Calculations on the (010) facet of ordered Cd0.4Zn0.6S (Cm, monoclinic) (film thickness 5.8 Å) with WC yield an ionization potential (IP) of 6.00 eV. With HSE12, we obtain for SrYAuSe3 (P21/m) a calculated minimum direct energy gap of 1.482 eV. With BEEF-vdW, we obtain for Co substituting for Zn in AgZn2Ga (P4/mmm) (1 in 16) (remark: doubtful: the k-mesh, or the interpolation on it, may be too coarse) a mean density of states in a window of roughly ±0.4 eV centred on EF of 0.276 states/eV per atom. Calculations on a nanosheet of ordered ZrS1.5Se0.5 (Pmn2_1, orthorhombic) (1 layer thick) with HSE06+D3 yield a CBM depth below vacuum of 5.10 eV. Calculations on the (001) facet of ScY4As5 (I4/m, tetragonal) (film thickness 8.5 Å) with DFT-r2SCAN yield an E_vac − EF of 3.83 eV. Calculations on substitutional Pt on the Sn site in D019 SnFe3 (site fraction 1/6) with AM05 yield a mean density of states in a window of roughly ±0.4 eV centred on EF of 0.823 states/eV per atom, a near-EF spin polarization of -29.82 % and a maximum local spin moment of 2.476 Bohr magnetons. Calculations on substitutional In on the B site in Ga3BP4 (Amm2, orthorhombic) (site fraction 1/4) with DFT-r2SCAN yield a unit cell dimension a of 3.750 Å, a lattice parameter b of 7.513 Å, a unit-cell parameter c of 10.65 Å, a mean dopant-site bond length (CN = 4) of 2.534 Å and a change in average atomic volume of 4.253 %. Calculations on a neutral Pd vacancy defect in Pd12W (Im-3, cubic) (26-site supercell, μ_W at the W-rich limit) with DFT-r2SCAN yield a formation energy E_f of 1.37 eV. With DFT-HSE06, we obtain for Cr2Ag2SbS6 (C2/m) a ΔEf of -0.58 eV per atom. With DFT-r2SCAN, we obtain for the (001) facet of NbZr3N3 (Cmcm, orthorhombic) (film thickness 6.9 Å) a surface formation energy of 1.70 J m⁻². Calculations on the (001) surface of lacunar spinel V4GaSe8 (F-43m) (15.1 Å film) with PBEsol+DMFT yield a highest long-lived on-site d-electron moment in the paramagnetic (PM) phase of 1.884 Bohr magnetons and a maximum instantaneous local moment of a d shell of 2.459 Bohr magnetons. Calculations on a neutral Mg vacancy defect (site 1 of 3) in Cd3Mg3S4Te2 (Pm, monoclinic) (supercell size: 24 atoms, reference: pure elements) with SevenNet-l3i5 (machine-learned potential) yield a formation energy E_f of 3.58 eV. With DFT-r2SCAN, we obtain for a neutral Hg vacancy defect (next to 4 S) in Zn4Hg2S3Se3 (P1, triclinic) (24-atom supercell) an average nearest-neighbor outward relaxation at the defect site of -0.073 Å and a greatest distance moved by any host atom of 0.171 Å. Calculations on a neutral Na vacancy defect (site 2 of 2) in Na3Sr2CaSb2Bi (Amm2, orthorhombic) (36-atom supercell) with r2SCAN+rVV10 (remark: doubtful) yield a total magnetization of the cell of 0.222 Bohr magnetons and a maximum local spin moment of 0.083 Bohr magnetons. Calculations on neutral antisite Sn on the Ag sublattice (site 1 of 6) in Sn4InAg15 (P4/mmm, tetragonal) (40-atom supercell) with BEEF-vdW yield a mean density of states in a window of roughly ±0.4 eV centred on EF of 0.310 states/eV per atom. Calculations on CoAgCu5 (R3m) with EAM (force field) yield an incompressibility of 122 GPa. Calculations on CrZnLa2O6 (R-3, rhombohedral) with PBEsol+DMFT yield a highest long-lived on-site d-electron moment in the paramagnetic (PM) phase of 1.956 Bohr magnetons and a maximum instantaneous local moment of a d shell of 2.297 Bohr magnetons. With PET-OMat-S (machine-learned potential), we obtain for Al2AgAu2Sr (P-3m1, trigonal) a frequency of the lowest Γ-point optical mode (negative values denote imaginary frequencies) of 58.51 1/cm. Calculations on a neutral Mo vacancy defect in MoW2Nb2Ta (Amm2, orthorhombic) (24-atom supercell) with TM yield a mean density of states in a window of roughly ±0.4 eV centred on EF of 0.835 states/eV per atom. Calculations on substitutional Ni on the Fe site in NbFeSr2O6 (Fm-3m, cubic) (site fraction 1/4) with r2SCAN+rVV10 (remark: not the ground state) yield a total magnetization of the cell of 16 Bohr magnetons and a maximum local spin moment of 3.954 Bohr magnetons. With DFT-HSE06, we obtain for the (11-20) facet of ScCaB4 (P6/mmm, hexagonal) (film thickness 7.9 Å) an E_vac − EF of 3.31 eV. With DFT-HSE06, we obtain for NbCrCN (R3m, rhombohedral) (remark: doubtful: it includes the strain energy of another functional's geometry) a ΔEf of -0.56 eV per atom. Calculations on the (001) facet of SnAuPt4 (P2_1/m, monoclinic) (film thickness 20.8 Å) with DFT-PBEsol yield a surface formation energy of 1.21 J m⁻². With DFT-HSE06, we obtain for the (110) surface of MnRu2As (Fm-3m) (8.4 Å film) a calculated band-gap energy of 0.00 eV.